ωB97X-D3(BJ) gives gaseous GeMeF⁺ (doublet, cation of: fluoro(methyl)germanium) a Ge-C distance of 2.013 Å, a Ge-F distance of 1.693 Å and a C-Ge-F angle of 109 degrees.

ωB97X-D3(BJ) predicts that gaseous GeEt4 (name: tetraethylgermane) has a Ge-C distance (center to ligand) of 1.960 Å, a smallest C-Ge-C angle of 109 degrees and a largest C-Ge-C angle of 110 degrees.

ωB97X-D3(BJ) predicts that gaseous GeEt2Cl2⁻ (doublet, anion of: dichlorodiethylgermane) has a Ge-C distance (center to ligand) of 1.976 Å, a Ge-Cl distance (center to ligand) of 2.433 Å, a C-Ge-C angle of 108 degrees, a C-Ge-Cl angle of 96 degrees and a Cl-Ge-Cl angle of 159 degrees.

ωB97X-D3(BJ) gives gaseous GeMe(NH2)3⁺ (doublet, cation of: triamino(methyl)germane) a Ge-C distance of 1.906 Å, a shortest Ge-N distance (center to ligand) of 1.768 Å, a longest Ge-N distance (center to ligand) of 1.877 Å, a smallest C-Ge-N angle of 114 degrees, a largest C-Ge-N angle of 119 degrees and a smallest N-Ge-N angle of 84 degrees.